Computed values

tetragonal Y2NiRhB2N2 (P-4m2)
functional: DFT (r2SCAN)
orbital-resolved DOS at EF for Y 4d (eV⁻¹ per Y atom): 0.38
orbital-resolved DOS at EF for Ni 3d (eV⁻¹ per Ni atom): 0.40
orbital-resolved DOS at EF for Rh 4d (eV⁻¹ per Rh atom): 0.47
orbital-resolved DOS at EF for B 2p (eV⁻¹ per B atom): 0.16
orbital-resolved DOS at EF for N 2p (eV⁻¹ per N atom): 0.10

orthorhombic CaPd3Sn2 (Pnma)
functional: DFT (r2SCAN)
orbital-resolved DOS at EF for Ca 3d (eV⁻¹ per Ca atom): 0.30
orbital-resolved DOS at EF for Pd 4d (eV⁻¹ per Pd atom): 0.24
orbital-resolved DOS at EF for Sn 5s (eV⁻¹ per Sn atom): 0.095
orbital-resolved DOS at EF for Sn 5p (eV⁻¹ per Sn atom): 0.47

monoclinic MgRh3O6 (P2/m)
functional: DFT (r2SCAN)
orbital-resolved DOS at EF for Rh 4d (eV⁻¹ per Rh atom): 0.78
orbital-resolved DOS at EF for O 2p (eV⁻¹ per O atom): 0.21

rhombohedral K4Pa3USe8 (R-3m)
functional: r²SCAN+rVV10
orbital-resolved DOS at EF for Pa 6d (eV⁻¹ per Pa atom): 0.42
orbital-resolved DOS at EF for Pa 5f (eV⁻¹ per Pa atom): 1.03
orbital-resolved DOS at EF for U 6d (eV⁻¹ per U atom): 0.57
orbital-resolved DOS at EF for U 5f (eV⁻¹ per U atom): 0.31
orbital-resolved DOS at EF for Se 4p (eV⁻¹ per Se atom): 0.041

Heusler Ru2TiAl
functional: DFT (r2SCAN)
orbital-resolved DOS at EF for Ru 4d (eV⁻¹ per Ru atom): 0.98
orbital-resolved DOS at EF for Ti 3d (eV⁻¹ per Ti atom): 0.66
orbital-resolved DOS at EF for Al 3p (eV⁻¹ per Al atom): 0.50

monoclinic Y4RuRh (C2/c)
functional: DFT (r2SCAN)
orbital-resolved DOS at EF for Y 4d (eV⁻¹ per Y atom): 0.68
orbital-resolved DOS at EF for Ru 4d (eV⁻¹ per Ru atom): 0.19
orbital-resolved DOS at EF for Rh 4d (eV⁻¹ per Rh atom): 0.19

orthorhombic Ca3Ge5 (Cmcm)
functional: DFT (r2SCAN)
orbital-resolved DOS at EF for Ca 3d (eV⁻¹ per Ca atom): 0.31
orbital-resolved DOS at EF for Ge 4s (eV⁻¹ per Ge atom): 0.027
orbital-resolved DOS at EF for Ge 4p (eV⁻¹ per Ge atom): 0.32

monoclinic La4PtPTe2 (P2/m)
functional: r²SCAN+rVV10
orbital-resolved DOS at EF for La 5d (eV⁻¹ per La atom): 1.10
orbital-resolved DOS at EF for La 4f (eV⁻¹ per La atom): 0.091
orbital-resolved DOS at EF for Pt 5d (eV⁻¹ per Pt atom): 0.14
orbital-resolved DOS at EF for P 3p (eV⁻¹ per P atom): 0.091
orbital-resolved DOS at EF for Te 5s (eV⁻¹ per Te atom): 0.013
orbital-resolved DOS at EF for Te 5p (eV⁻¹ per Te atom): 0.087

rhombohedral La2ZrNi9 (R-3m)
functional: DFT (r2SCAN)
orbital-resolved DOS at EF for La 5d (eV⁻¹ per La atom): 0.33
orbital-resolved DOS at EF for La 4f (eV⁻¹ per La atom): 0.054
orbital-resolved DOS at EF for Zr 4d (eV⁻¹ per Zr atom): 0.79
orbital-resolved DOS at EF for Ni 3d (eV⁻¹ per Ni atom): 0.69

triclinic Pd2CuZn9 (P-1)
functional: DFT (r2SCAN)
orbital-resolved DOS at EF for Pd 4d (eV⁻¹ per Pd atom): 0.16
orbital-resolved DOS at EF for Cu 3d (eV⁻¹ per Cu atom): 0.068
orbital-resolved DOS at EF for Zn 3d (eV⁻¹ per Zn atom): 0.006

Ca2RuIr3Si4 (P-4m2)
functional: DFT (r2SCAN)
orbital-resolved DOS at EF for Ca 3d (eV⁻¹ per Ca atom): 0.28
orbital-resolved DOS at EF for Ru 4d (eV⁻¹ per Ru atom): 0.46
orbital-resolved DOS at EF for Ir 5d (eV⁻¹ per Ir atom): 0.39
orbital-resolved DOS at EF for Si 3p (eV⁻¹ per Si atom): 0.33

orthorhombic Ba2Mg5Sn3 (Ibam)
functional: DFT (r2SCAN)
orbital-resolved DOS at EF for Ba 5d (eV⁻¹ per Ba atom): 0.35
orbital-resolved DOS at EF for Sn 5s (eV⁻¹ per Sn atom): 0.018
orbital-resolved DOS at EF for Sn 5p (eV⁻¹ per Sn atom): 0.26